r2SCAN on HSE06 geometries predicts that S_N-Zn_Al in wurtzite aluminum nitride (P6_3mc) (charge +1, spin 1/2, about Cs symmetry, nucleus: Al with 4 N at 1.89 Å, 2.87 Å from the atom with the most spin) has a ²⁷Al CQ of 1.19 MHz and a spin density integrated over the atom's Voronoi cell of -0.003 electrons.
HSE06 ΔSCF on r2SCAN+rVV10 geometries gives an N atom (in C9H23HfN3; bonded to 2 C and Hf, and to Hf of the surface; one of 2 alike) of the adsorbed product of the step O-Hf(NEtMe)3* + O → O-Hf(NEtMe)2(NMeCHMe)* + OH (earlier: Hf(NEtMe)4 binds at O-H and loses NEtMe as HNEtMe) on hydroxylated m-HfO2(-111) slab with 2.3 singly coordinated and 2.3 bridge-bonded OH groups per nm² of surface (coverage 0.76 per nm²) (remark: its lab check passed, but had no case like this; the product may have lower forms) a N 1s binding energy (referenced to the vacuum level of the adsorbate-free surface, calibrated to one measured line) of 403.05 eV.
DFT-HSE06 predicts that the point defect Sn_P in ordered In0.5Al0.5P (P-4m2) (remark: not checked against measurements) has a ZPL energy for electron capture by the 0 charge state of 1.36 eV, a reorganisation energy λ for electron capture by a centre of charge 0 of 0.27 eV, a mean phonon energy ħω for electron capture at q = 0 of 29 meV, a lower-bound estimate of the Huang–Rhys parameter S for electron trapping in charge state 0 of 9.3, a classical CC-diagram barrier to nonradiative electron trapping by a defect of charge 0 of 1.12 eV and a luminescence band maximum for radiative capture of an electron by the defect with charge 0 of 1.09 eV.
DFT-r2SCAN predicts that an O atom (bonded to 1 In, 1 Ga and 1 Zn; 2.83 Å from the defect) at an O vacancy holding one H (charge +1; as H on metal; the missing O was bonded to 1 In, 1 Ga and 1 Zn; nearest metals Ga at 1.9 Å, Zn at 2.2 Å, Zn at 2.7 Å, In at 3.0 Å and Ga at 3.7 Å) in non-crystalline In–Ga–Zn oxide with [In]:[Ga]:[Zn] = 2:1:2 (remark: not checked against measurements; a learned potential made the glass; without the cell's charged background, about 0.2 eV higher per unit of positive charge; with the core hole its sign may differ) has an O 1s binding energy shift without final-state effects, relative to the O average in the defect-free film of 0.21 eV and an O 1s binding energy shift without final-state effects, relative to the same atom in the absence of the defect of 0.14 eV.
ωB97M-V//ωB97X-D3(BJ) gives the reaction WF6(thf)(g) + e⁻ → WF5(thf)(g) + F⁻(g) (thf: tetrahydrofuran) (remark: not checked against measurements) a thermodynamic threshold energy at 0 K of 0.34 eV.
optB88-vdW//rev-vdW-DF2 predicts that Al(CH3)3 adsorbed on the (111) face of rhodium with an existing adlayer of 1.9 acac/nm² (1.57 nm² cell, acac: acetylacetonate) (remark: the same calculation in rev-vdW-DF2 missed its lab check on clean surfaces; an adsorbed state may be short-lived; the clean surface's cell may differ in width) has a ΔΔE_ads vs. clean surface (positive = weaker binding) of 0.26 eV.
rev-vdW-DF2 predicts that a bilayer of PtSSe (S-Pt-Se from the bottom) in AbC BcA stacking (sites lettered from the bottom, anions in capitals) (remark: not checked against measurements; sensitive to the choice of valence shells) has an interlayer sliding energy measured from the AbC AbC registry of 52.17 meV per unit cell and a vertical distance between the nearest atomic planes of adjacent layers of 3.013 Å.
DFT-HSE06 gives Se-substituted polar orthorhombic Hf0.5Zr0.5O2 (Pca2_1) with Se on 1.56% of the anion sites (stress-free, one quasi-random Hf16Zr16O63Se cell) (remark: not checked against measurements) a VRH bulk modulus of 208 GPa and a shear modulus G (VRH) of 107 GPa.
r2SCAN+rVV10 gives defect-free freestanding graphene with one S atom on it (at the transition state for passing through) (remark: bonds of the sheet break open) an ω_max of the guest (harmonic, fixed sheet) of 676 cm⁻¹ and a frozen-sheet ν̃_harm of the 2nd highest guest mode of 516 cm⁻¹.
r2SCAN+rVV10 gives the reaction Sn-O + H2 → Sn-H + H-O of one molecule with one Sn-O bond in amorphous SnO2 (at one 2.03 Å bond picked as typical, with the attacked Sn bonded to 6 O, and the leaving O to 3 Sn at angles of 107° and 127° to the bond, at the transition state) (remark: a learned potential made the glass; reducing the cations instead may be far more favourable; the attacked bond doesn't fully break) an attacked-Sn Bader charge of 2.48 e, an AIM charge on the departing oxygen atom of -1.25 e, a Bader charge on the attacking H atom of the molecule of -0.36 e and a Bader charge on the transferred H atom of 0.42 e.
RPBE + harmonic transition-state theory on rescaled r2SCAN geometries and vibrations predicts that fluorine hopping between interstitial positions in tantalum hemicarbide (Ta2C) (P-3m1) (in the fastest direction, within the (001) plane, under 1 bar of F2, as if the solution stayed dilute and no compound formed) (remark: not checked against measurements; one saddle of the network is mostly a move of host atoms, with an assumed prefactor) has a log10 P (permeability in atoms/m/s, T = 400 °C) of 7.6 and a log10 P (permeability in atoms/m/s, T = 800 °C) of 11.4.
DFT-HSE06 gives an O interstitial near the Al2O3/Al0.25Ga0.75N(0001) interface (0.9 Å into the amorphous Al2O3 from interface 1, the Ga face, (0001), of Al0.25Ga0.75N against Al2O3, bonded to 3 Al at charge +1, bonded to 3 Al at charge -2) (remark: one site in one model; the glass itself may hold the carrier; the defect moves or rebonds away from this site; its depth differs with its charge; this method missed its lab check) an ε_vert(+1→0) − E_VBM(Al0.25Ga0.75N) of 1.56 eV, a relaxation energy after the vertical transition from charge +1 to 0 of 1.15 eV and a ΔQ = (Σ mi ΔR_i²)^½ between charge states +1 and 0 of 2.5 amu^½ Å.
DFT-r2SCAN predicts that Cd_In-N_P in cubic indium phosphide (F-43m) (charge -1, C3v symmetry, local vibrational mode: the highest of 2, 2-fold degenerate) has a fractional contribution of the defect's nitrogen atom to the kinetic energy of the mode of 0.95.
r2SCAN+rVV10 gives the etch step CH3Cl(g) → CH3 (on 3 W) + Cl (on 3 W) (CH3Cl breaking its C-Cl bond) on bare WC(0001), ending in W (0.88 nm² cell) (remark: not checked against measurements) a pre-reaction adsorption energy, negative for a bound state of -0.74 eV, a product energy with respect to the separated reactants of -4.04 eV and an energy change for the same dissociation on going from isolated reactants to the most stable product identified (whose bonding need not match the equation) of -4.29 eV.
HSE06 on r2SCAN geometries predicts that an O atom (bonded to 1 In and 2 Ga; 3.50 Å from the defect) at interstitial H (charge +1; as a hydroxyl; nearest metals Ga at 2.3 Å, Ga at 2.4 Å, In at 2.5 Å, Ga at 3.0 Å and In at 3.0 Å) in a-In-Ga-O (cation ratio In:Ga = 1:2) (remark: such values missed their lab check; a learned potential made the glass) has a ¹⁷O quadrupole coupling constant (C_Q) of 5.59 MHz.
rev-vdW-DF2 predicts that the band of the C-C stretch of CH3 bonded to C (one mode per cell) at the reacting site after the step Hf-O-H* + ZnEt2 → Hf-O-ZnEt* + C2H6 (earlier: HfCl4 binds at O-H and loses Cl as HCl, then H2O replaces the grafted group's Cl with OH, releasing HCl (three times)) on SiO2(101) (α-cristobalite, 4.9 single silanols/nm²) (1.6 nm² cell) (remark: the product may have lower forms) has an avg. bond length (stretching bonds) of 1.535 Å.
a mean-field microkinetic model on r2SCAN+rVV10//rev-vdW-DF2 (worse than guessing on published processes) gives a two-step thermal ALD cycle for Ru on Ru(10-11) (Ru(cymene)(chd) followed by O2) (doses: 10 Pa for 2 s then 100 Pa for 10 s, with 5 s purges, chd: 1,3-cyclohexadiene, cymene: p-cymene) (remark: this model missed its lab check; the model has no sink for the precursor's carbon, so any that stays limits growth; saturation is unsure, as dense layers rebuild the surface; self-limited growth) a net Ru atom uptake per ALD cycle at 300 °C of 1.4 atoms/nm² and a net Ru atom uptake per ALD cycle at 400 °C of 1.6 atoms/nm².
rev-vdW-DF2 gives Al(C2H5)3* dissociation to Al(C2H5)2* + C2H5* on the Al termination of θ-CuAl2(001) at a precoverage of 6.2 I atoms nm⁻² (1.46 nm² cell) (remark: this method missed its lab check on clean surfaces' barriers) a barrier height from the adsorbed reactant to the transition state of 1.19 eV and an energy of the activated complex relative to the reactant in the gas phase of 0.55 eV.
transition-state theory on HSE06-D3(BJ)//r2SCAN+rVV10 predicts that the etch step *Ga + *NH + HCl(g) + H2O(g) → *Ga-Cl + *NH-H + H2O(g) (HCl splitting its H-Cl bond over Ga and NH, with H2O as the proton's relay) on GaN(10-10), with one F on each top Ga and one H on each top N (0.99 nm² cell) (remark: not checked against measurements; a barrierless path may exist; the products lie above the transition state) has a decadic logarithm of the barrier-crossing rate constant in s⁻¹ from the adsorbed state at 25 °C of -21.8, a decadic logarithm of the barrier-crossing rate constant in s⁻¹ from the adsorbed state at 250 °C of -8.1 and a decadic logarithm of the barrier-crossing rate constant in s⁻¹ from the adsorbed state at 600 °C of -1.0.
HSE06 at r2SCAN's lattice predicts that the point defect Be_Si in 4H-silicon carbide (P6_3mc) (4H polytype, charge -2, C3v symmetry, local vibrational mode: the highest of 3, mostly of atoms other than the defect's Be, in a phonon gap) (remark: its lab check passed, but had no case like this) has a harmonic frequency of 702 cm⁻¹.
PBEsol ΔSCF on r2SCAN+rVV10 geometries gives a Cl atom (bonded to 3 Pt of the surface) of the adsorbed product of the step TaCl5 → TaCl4* + Cl* on pristine Pt(111) (coverage 0.94 per nm²) (remark: not checked against measurements; the program warned about the relaxation's electronic state; the product may have lower forms) a ΔEB(Cl 2p3/2) + Φ(adsorbate-free surface), relative to the average over 5 Cl bonded to Ta in gaseous TaCl5 of -1.59 eV.
binary-encounter-Bethe (BEB) theory on G0W0 levels//ωB97X-D3(BJ) gives gaseous Te(vinyl)Cl (name: chloro(vinyl)tellurium) (remark: not checked against measurements) a σ_ion (total, electron impact, 10 eV) of 0.575 Å², a σ_ion (total, electron impact, 12 eV) of 1.37 Å², a σ_ion (total, electron impact, 15 eV) of 3.44 Å², a σ_ion (total, electron impact, 20 eV) of 6.74 Å², a σ_ion (total, electron impact, 30 eV) of 11.0 Å² and a σ_ion (total, electron impact, 50 eV) of 13.9 Å².
DFT-HSE06 predicts that Ta adsorbed on free-standing single-layer 2H-WS2 (remark: the same atoms are lower as another defect; not checked against measurements) has a defect formation energy in the neutral charge state, with the Ta chemical potential set by bcc Ta of 5.74 eV.
ωB97M-V/SMD//B3LYP-D4 gives the first transition state in the aqueous cleavage of the Si-O bond of Si(OH)F2-OSiH3 (a cluster model of SiO2) by water (no further explicit waters, etchant at 1 mol/L, associative path; at this point: Si-O forms) a Si(central)–O(leaving) Wiberg index of 0.74, an IAO net charge q(Si) of the central atom of 2.02 e, an intrinsic atomic orbital (IAO) charge of the departing oxygen of -1.02 e and a Si-O Wiberg bond order (forming bond) of 0.20.